crystal  symmetry  system  functional  remark  result
Sr2Pt3AgAl4  P-4m2  -  rev-vdW-DF2  -  density of states within about 0.4 eV of the Fermi level 0.541 states/eV per atom
W2MoAl3N6  P3m1  neutral W-on-Mo antisite, 48-atom cell  r²SCAN  doubtful: the cells may differ in a second way, such as a distortion that only some of them made, so their differences needn't come from the stated change  density of states within about 0.4 eV of the Fermi level 0.294 states/eV per atom; net spin moment of the cell 0.000 μB; largest spin moment on one atom 0.000 μB